DFT results

According to SevenNet-l3i5 (machine-learned potential), CaCuSe2 (P4/mmm) has a ΔE_f of -0.89 eV per atom.
According to MACE-MPA-0 (machine-learned potential), SrGa4 (I4/mmm) (remark: without LO-TO splitting) has an ω_max(Γ) of 208 cm-1.